orthorhombic Ca<sub>3</sub>Fe<sub>2</sub>O<sub>5</sub> (Immm) / PBEsol (remark: doubtful) / Voigt–Reuss–Hill shear modulus 80.67 GPa / aggregate Young's modulus Y (VRH) 200.1 GPa / ν<sub>VRH</sub> 0.240 / longitudinal wave velocity of the polycrystalline aggregate 7.288 km/s / transverse sound velocity v<sub>t</sub> of the polycrystalline aggregate 4.261 km/s / Θ<sub>D</sub> (elastic) 620.4 K
monoclinic CuNiGe<sub>3</sub>O<sub>8</sub> (Cm) / r2SCAN+rVV10 (remark: doubtful) / harmonic average of the effective mass of holes over crystal directions 6.304 m_e
rhombohedral Sb<sub>3</sub>As (R-3m) / SevenNet-l3i5 (machine-learned potential) / V/N 30.1 Å³/atom
monoclinic NaLa<sub>2</sub>CsTe<sub>4</sub> (P2/m) / HSE06 (remark: without LO-TO splitting) / top zone-centre optical mode 149 cm⁻¹